* BiPdSbO6 in No. 163, negative charge carriers (e⁻): r2SCAN + spin-orbit coupling (remark: The undoped crystal's own electrons and holes change the coefficient by 10 μV/K or more up to 10¹⁸ per cm³ at 900 K, and the second set's often at heavier doping and lower temperature too. Those values hang on the gap, and on giving electrons and holes the same relaxation time. r2SCAN usually makes a gap too narrow. HSE06 gives these bands a gap of 2.10 eV) absolute Seebeck coefficient S(T = 600 K) at doping level N = 1e+18 cm⁻³ -754 μV K⁻¹, absolute Seebeck coefficient S(T = 600 K) at doping level N = 1e+19 cm⁻³ -555 μV K⁻¹, absolute Seebeck coefficient S(T = 600 K) at doping level N = 1e+20 cm⁻³ -356 μV K⁻¹, absolute Seebeck coefficient S(T = 600 K) at doping level N = 1e+21 cm⁻³ -155 μV K⁻¹
* AgCu(BF4)2 in P-3m1, electrons: r2SCAN + spin-orbit coupling (remark: The undoped crystal's own electrons and holes change the coefficient by 10 μV/K or more up to 10¹⁸ per cm³ at 900 K, and the second set's often at heavier doping and lower temperature too. Those values hang on the gap, and on giving electrons and holes the same relaxation time. r2SCAN usually makes a gap too narrow. HSE06 gives these bands a gap of 3.28 eV) absolute Seebeck coefficient S(T = 600 K) at doping level N = 1e+18 cm⁻³ -535 μV K⁻¹, absolute Seebeck coefficient S(T = 600 K) at doping level N = 1e+19 cm⁻³ -338 μV K⁻¹, absolute Seebeck coefficient S(T = 600 K) at doping level N = 1e+20 cm⁻³ -156 μV K⁻¹, absolute Seebeck coefficient S(T = 600 K) at doping level N = 1e+21 cm⁻³ -42 μV K⁻¹
* NaNbN2 in No. 166, negative charge carriers (e⁻): HSE06 + spin-orbit coupling absolute Seebeck coefficient S(T = 600 K) at doping level N = 1e+18 cm⁻³ -647 μV K⁻¹, absolute Seebeck coefficient S(T = 600 K) at doping level N = 1e+19 cm⁻³ -449 μV K⁻¹, absolute Seebeck coefficient S(T = 600 K) at doping level N = 1e+20 cm⁻³ -258 μV K⁻¹, absolute Seebeck coefficient S(T = 600 K) at doping level N = 1e+21 cm⁻³ -111 μV K⁻¹
* C10H8CdCl2N2 in No. 50, negative charge carriers (e⁻): r2SCAN + spin-orbit coupling (remark: The electrons are so heavy that they may hop rather than move in bands, which the calculation assumes) absolute Seebeck coefficient S(T = 600 K) at doping level N = 1e+18 cm⁻³ -738 μV K⁻¹, absolute Seebeck coefficient S(T = 600 K) at doping level N = 1e+19 cm⁻³ -539 μV K⁻¹, absolute Seebeck coefficient S(T = 600 K) at doping level N = 1e+20 cm⁻³ -340 μV K⁻¹, absolute Seebeck coefficient S(T = 600 K) at doping level N = 1e+21 cm⁻³ -134 μV K⁻¹